Calculated properties

1. O vacancy with added S near the interface of SiO2 on Si3N4, at a depth of 0.2 Å in amorphous Si3N4 from interface 1: HISS (remark: one site in one model; not checked against measurements) binding energy Eb referenced to an isolated S atom, positive for a bound state, with the defect charge unchanged at 0 4.17 eV, E_bind of S (isolated-atom reference, positive = stable against loss of the atom), EF at mid-gap of amorphous Si3N4 4.17 eV
2. elementary step SiIN(C(CH3)(NCH3))(CH3)* → SiI* + Me-amd* on the silicon-terminated (111) surface of NiSi2, Me-amd: N,N'-dimethylacetamidinate: harmonic transition-state theory on r2SCAN+rVV10//rev-vdW-DF2 (remark: the same calculation in rev-vdW-DF2 missed its lab check on barriers; a lower path, on which other bonds change too, may exist) log10 of the forward rate constant in s⁻¹ at 200 °C 2.8, log10 of the forward rate constant in s⁻¹ at 300 °C 4.6, log10 of the forward rate constant in s⁻¹ at 400 °C 5.9, log10(k_rev/s⁻¹) at 300 °C, per site at unit coverages 4.8
3. polar orthorhombic ZrO2 with Ce substituting for 6.25% of the cations, (111) layer strained biaxially by +3%, random alloy modelled by a single Zr30Ce2O64 SQS, no domain walls, long axis as 1 and polarization direction as 3, fluorite taken as the nonpolar reference: LDA (remark: not checked against measurements) elastic modulus C11 292 GPa, elastic modulus C22 363 GPa, elastic modulus C33 361 GPa, elastic modulus C23 114 GPa, elastic modulus C13 87 GPa, elastic modulus C12 106 GPa
4. non-crystalline Hf2Si2O5N2, reaction Si-N + NH3 → Si-NH2 + H-N of one molecule with one Si-N bond, attack at Si bearing 2 O and 2 N, one 1.69 Å bond chosen as representative, leaving N attached to 3 Si with its other bonds 120° and 151° from it: PBE0-D3(BJ) on r2SCAN+rVV10 geometries (remark: the same calculation in r2SCAN+rVV10 missed its lab check on reaction energies; a learned potential made the glass; other bonds change too; the search is unsure in glasses with a metal; the attacked bond doesn't fully break) reaction energy ΔE referenced to the isolated molecule and the bare glass, negative if favorable 1.41 eV
5. Al(CH3)2Cl2 dissociation into Al(CH3)Cl2 and CH3 on the Al-terminated (110) surface of γ-TiAl: harmonic transition-state theory on RPBE//rev-vdW-DF2 (remark: no saddle was found on the path) log10 of the forward rate constant in s⁻¹ at 200 °C 2.4, log10 of the forward rate constant in s⁻¹ at 300 °C 4.0, log10 of the forward rate constant in s⁻¹ at 400 °C 5.2, log10(k_rev/s⁻¹) at 300 °C, per site at unit coverages 3.0
6. Si(001)-(2×1):H surface (termination intact outside the sites involved), band of the antisymmetric deformation of CH3 bonded to Ge (2 modes per cell) at the reacting site after the step SiH3CH3(g) → SiH3* + CH3* (at the two atoms of one dimer (bare Ge and bare Ge)), 2.4 nm² per periodic cell: r2SCAN+rVV10 (remark: not checked against measurements; this method's intensities are noisy on Si and Ge, and weak ones by twofold or more; the product may have lower forms) IR band intensity per simulation cell (electric field along the surface normal) 1.7 km/mol
7. α-cristobalite SiO2(101) with 4.9 single silanols per nm², reaction O-SiH3* + N2O → O-SiH2(OH)* + N2 (oxidant's insertion; following O-H* + SiH3(NiPr2) → O-SiH3* + HNiPr2; the grafted Si is bonded to one O of the surface), 1.63 nm² cell: ωB97M-V//r2SCAN+rVV10 with a CCSD(T) cluster correction (remark: not checked against measurements) barrier height referenced to the adsorbed state 2.17 eV, energy of the transition state above the separated reactants 1.87 eV, ΔE‡_rev (adsorbed products) 6.71 eV, energetic span of the reaction path, desorption included (largest rise from any state to a later one) 2.17 eV
8. non-crystalline HfO2, reaction Hf-O + H2 → Hf-H + H-O of one molecule with one Hf-O bond, for one 1.92 Å Hf–O bond chosen for its low-energy transition state, attacked Hf coordinated by 7 O, leaving O by 2 Hf, Hf–O–Hf angle 113°: r2SCAN on r2SCAN+rVV10 geometries (remark: not checked against measurements; a learned potential made the glass; the search is unsure in glasses with a metal) encounter complex energy relative to the infinitely separated molecule and glass 0.09 eV
9. reaction of adsorbed HI with adsorbed F to form adsorbed HF and adsorbed I on molybdenum (110): rev-vdW-DF2 (remark: not checked against measurements) reaction energy with each species adsorbed separately -0.76 eV
10. substitutional F at the N site in an amorphous HfO2 stack between TiN(001) electrodes with 5.2 extra O/nm², in the interfacial atomic layer of the electrode at interface 1, 1 Hf and 5 Ti nearest neighbours, areal density 8.6×10¹³ cm⁻²: PBEsol (remark: one site in one model; includes another atom's leaving its site) QTAIM atomic charge of F -0.81 e
11. SiCl4 on Cl-terminated Si0.5Ge0.5(100)-(2×1), with one Cl per dimer atom, adsorbed as the whole molecule, 0.82 per square nanometre: RPA+rSE@PBEsol//r2SCAN+rVV10 (remark: not checked against measurements; one random arrangement of the alloy) adsorption energy E_ads (negative = exothermic) -0.29 eV
12. a-InGaZnO4 obtained at a quenching rate of 270 K ps⁻¹, O atom (bonded to 1 In, 1 Ga and 2 Zn; to 2 In, 1 Ga and 1 Zn without the defect; 3.74 Å from the defect) at interstitial H (charge -1; as a hydroxyl; nearest metals Ga at 2.5 Å, Zn at 2.6 Å, Zn at 2.7 Å, In at 2.7 Å and Zn at 2.8 Å): HSE06 on r2SCAN geometries (remark: such values missed their lab check; a learned potential made the glass; it may ionize in a larger cell; metals trap two of the electrons, and in HSE06 such forms are almost never as stable as charge +1; includes a lasting rearrangement of the glass) ¹⁷O quadrupolar coupling constant C_Q -3.04 MHz
13. GaP, Y_Ga defect, neutral defects at 1e20 cm⁻³: PBEsol (partly with r2SCAN force constants) + T-matrix and Boltzmann transport (remark: the same calculation in r2SCAN missed its lab check; from a small supercell, whose images affect the defect strongly) kL (T = 300 K, boundary scattering length 20 nm) 6.03 W/m·K, kL (T = 300 K, boundary scattering length 100 nm) 11.7 W/m·K, kL (T = 300 K, boundary scattering length 1000 nm) 18.9 W/m·K
14. tetragonal (P42/nmc) ZrO2, clamped to the polar phase's (011) plane at +1% biaxial strain, in its own lowest orientation: r2SCAN+rVV10 effective number of nearest neighbors of Zr 6.2, mean bond distance of Zr to its bonded neighbours 2.143 Å, effective number of nearest neighbors of O 3.1, mean bond distance of O to its bonded neighbours 2.143 Å
15. gas-phase reaction TiF2(OH)2 → TiF(OH)2 + F: a collision-limit estimate on r2SCAN-D4//PBE0-D3(BJ) (remark: not checked against measurements) log10 of an upper bound on the high-pressure rate constant in s⁻¹ at 200 °C -47.6, log10 of an upper bound on the high-pressure rate constant in s⁻¹ at 300 °C -36.4, log10 of an upper bound on the high-pressure rate constant in s⁻¹ at 400 °C -28.5
16. hydrogenated amorphous silicon carbon nitride (SiCN:H) with 21 at.% H (model composition Si46N32C26H28), one Ne atom: r2SCAN on r2SCAN+rVV10 geometries (remark: not checked against measurements; the glass is a bond-switching model; in some cells counted from a lower form of the glass) insertion energy at the most favorable site (from the gas phase, negative when bound, median across 5 cells) -0.05 eV
17. monoclinic HfO2(001) film on an amorphous SiO2 substrate, O atom (bonded to 1 Si at 1.63 Å and 1 Hf at 1.99 Å with an angle of 103°; 2.2 Å from the defect's centre; 0.5 Å into the amorphous SiO2 from the interface) at interstitial H (charge -1; 1.3 Å into the amorphous SiO2 from the interface) in a stack: PBEsol ΔSCF on HSE06 geometries (remark: atoms' shifts narrowly missed their lab check; one small model of the interface; not converged with the cell's size) O 1s binding energy shift with respect to the same atom without the defect -2.97 eV, O 1s core-level shift in the initial-state approximation, with respect to the same atom in the absence of the defect -2.64 eV
18. one H substituting for O in amorphous In-Ga-Zn oxide (In:Ga:Zn = 1:3:2), Fermi level at Ec, μ referenced to ½E[O2] and ½E[H2]: r2SCAN (remark: a learned potential made the glass; not checked against measurements) σ of the defect formation energy E^f over all sampled sites for q = +1 0.45 eV
19. trigonal LiNbO3, P_O defect: r2SCAN with HSE06 band edges (remark: this method missed its lab check on levels) zero-phonon line (ZPL) for hole capture at q = -1 3.63 eV, reorganization energy for hole capture by the q = -1 defect 1.12 eV, average phonon energy ⟨ħω⟩ for hole trapping at a defect of charge -1 56 meV, lower limit on the Huang–Rhys factor for hole capture by a center of charge -1 20.0, classical barrier height Eb for nonradiative h⁺ capture at q = -1 1.40 eV, emission FWHM at 300 K for hole capture in charge state -1 0.66 eV
20. SiC [P63mc], interstitial Si at the C core of the basal 90° Shockley partial, 4H polytype, Burgers vector 1/3⟨1-100⟩, line along ⟨11-20⟩, glide plane (0001), core structure: glide set, with the double-period reconstruction, one defect per 12.3 Å of line: r2SCAN (remark: this method missed its lab check in Si) defect–dislocation interaction energy, attraction counted as positive, Fermi energy 0.48 eV above the valence band edge 4.83 eV, defect–dislocation interaction energy, attraction counted as positive, Fermi energy 2.4 eV above the valence band edge 7.36 eV
21. interstitial H near the interface of SiO2 on the polar faces of 4H-SiC (model 3), 5.0 Å into the 4H-SiC from interface 1, the Si face, (0001), of 4H-SiC against SiO2, bonded to 1 C + 1 Si at charge +1, bonded to 4 Si at charge -1: HSE06 (remark: one site in one model; its depth differs with its charge; this method missed its lab check) Hubbard U of the defect level, U_eff, with q = 0 as the middle charge state -1.40 eV
22. CF3 adsorbed on a bare RuAl(110) slab, coverage 1.00 per nm², reacted: split into CF (on Ru) and 2 × F (on Al and Ru), 2 C-F bonds opened: vdW-DF2 (remark: the same calculation in r2SCAN+rVV10 missed its lab check; other products may be lower) reactive adsorption energy E_ads vs. gas-phase adsorbate (more negative = stronger binding) -4.37 eV
23. single Rh adatom on a pseudomorphic Rh monolayer on Cu(111): PBEsol (remark: the same calculation in r2SCAN+rVV10 missed its lab check on metal adatoms; the added element's arrangement is assumed) adatom binding energy relative to the free atom (negative = bound) -4.794 eV
24. F_i in a-In-Ga-Zn-O (In:Ga:Zn = 3:1:1), site occupied as fluoride at defect charge -1, In cations 2.23, 2.34 and 2.53 Å from F, electron chemical potential at the CBM, ½F2 reference state: r2SCAN (remark: a learned potential made the glass; not checked against measurements; one site in one model) charged-state formation energy (q = -1) -2.96 eV